Calculated properties

B2GP-PLYP-D3(BJ)//ωB97X-D3(BJ) gives gaseous Y(MeCp) (name: (methylcyclopentadienyl)yttrium) (remark: a ground state's spin is unsure) an electronic energy of the triplet relative to the singlet of 0.50 eV.
rev-vdW-DF2 predicts that an ordered monolayer of the thiol C11H25NS (R-SH → RS* + ½ H2, R = 11-aminoundecyl) on pristine (111) facet of Au (packing density 5.49 molecules/nm², 2 per supercell) (remark: not checked against measurements; without the herringbone reconstruction) has a work function of the uncoated surface of 5.47 eV.
r²SCAN+rVV10//rev-vdW-DF2 gives the reaction NO* → N* + O* on Mo/Si-terminated tetragonal MoSi2(110) (remark: not checked against measurements) a reaction energy (each species adsorbed separately) of -2.82 eV.
PBEsol on r²SCAN+rVV10 geometries gives tetragonal (P4mm) KNbO₃(001) sandwiched between short-circuited Al(001) electrodes (16 cation planes thick, ending in NbO2 below and KO above, fcc Al strained to fit the film, abrupt single-domain model, at the top electrode) (remark: the same calculation in r2SCAN+rVV10 missed its lab check; an electrode reconstructed; sensitive to the k-mesh; carriers spilled into the film in r2SCAN+rVV10, so barriers and fields reflect a pinned band edge, not the interface; includes any change in the interface's bonding) a change in the electron barrier on polarization switching (pointing away from the electrode minus toward it) of 0.25 eV.